Computed values

Calculations on tetragonal NiPd5Si3 [I-4m2] (-1% uniaxial strain along [100]) with DFT (PBEsol) yield a DOS near EF (about ±0.2 eV) of 0.490 states/eV per atom, a strain energy of 0.906 meV/atom and an applied uniaxial stress (σ > 0 for tension) of -1.580 GPa.
With DFT (PBEsol), we obtain for tetragonal Co2PdGeSi2 [P4/mmm] a DOS near EF (about ±0.2 eV) of 0.656 states/eV per atom, a spin polarization near the Fermi level of -35.57 % and a maximum spin magnetic moment on a single atom of 0.507 μ_B.
With DFT (r2SCAN), we obtain for orthorhombic NiZn2Cu5 [Pmmm] a DOS near EF (about ±0.2 eV) of 0.355 states/eV per atom.
With DFT (LDA), we obtain for hexagonal FeS [P6_3/mmc] a DOS near EF (about ±0.2 eV) of 1.040 states/eV per atom.
Calculations on hexagonal Y3NiZn2Al3 [P-62m] (+2% uniaxial strain along [0001]) with DFT (r2SCAN) yield a DOS near EF (about ±0.2 eV) of 0.645 states/eV per atom and an applied uniaxial stress (σ > 0 for tension) of 0.714 GPa.
With hybrid DFT (HSE06), we obtain for cubic Pt3Al [Pm-3m] (+2% biaxial strain in the (111) plane) a DOS near EF (about ±0.2 eV) of 0.487 states/eV per atom and a mean Fermi speed of 5.481 10⁵ m/s.
With hybrid DFT (HSE06), we obtain for orthorhombic MnFe2CoNi [Fmm2] a DOS near EF (about ±0.2 eV) of 0.358 states/eV per atom, a spin polarization near the Fermi level of -43.39 % and a maximum spin magnetic moment on a single atom of 3.533 μ_B.
Calculations on TiS [P-6m2] with DFT (r2SCAN) yield a DOS near EF (about ±0.2 eV) of 0.162 states/eV per atom, a mean Fermi speed of 2.400 10⁵ m/s, a Hill shear modulus of 107.8 GPa, a Hill Young's modulus EH of 260.5 GPa, an elastic stiffness coefficient c11 of 243.6 GPa and an elastic stiffness coefficient c12 of 85.41 GPa.
With DFT (LDA), we obtain for rhombohedral NiAu2Sn4 [R-3m] a DOS near EF (about ±0.2 eV) of 0.463 states/eV per atom.
With vdW-DF2, we obtain for orthorhombic MnFe5Co2 [Pmmm] a DOS near EF (about ±0.2 eV) of 0.906 states/eV per atom, a spin polarization near the Fermi level of 36.56 % and a maximum spin magnetic moment on a single atom of 2.553 μ_B.
Calculations on orthorhombic SrAg2Hg6 [Immm] (on the lattice of SrMg2Hg6) with SOGGA yield a DOS near EF (about ±0.2 eV) of 0.381 states/eV per atom.
With vdW-DF3-opt2, we obtain for hexagonal Cs4RbKAs2 [P-6m2] a DOS near EF (about ±0.2 eV) of 0.529 states/eV per atom.
Calculations on monoclinic Ta2RhTe6 [C2/m] with rMS-RPBEl yield a DOS near EF (about ±0.2 eV) of 0.507 states/eV per atom.
With HISS, we obtain for Sc3GaO [Pm-3m] a DOS near EF (about ±0.2 eV) of 0.506 states/eV per atom.
Calculations on monoclinic MoPt3Ni [C2/c] with DFT (r2SCAN) yield a DOS near EF (about ±0.2 eV) of 0.915 states/eV per atom.
With hybrid DFT (HSE06), we obtain for Hf2NbGa2 [P4/mbm] a DOS near EF (about ±0.2 eV) of 0.646 states/eV per atom, a Hill shear modulus of 93.16 GPa, a Hill Young's modulus EH of 229.6 GPa, an elastic stiffness coefficient c11 of 267.9 GPa, an elastic stiffness coefficient c12 of 83.23 GPa and an elastic stiffness coefficient c13 of 97.35 GPa.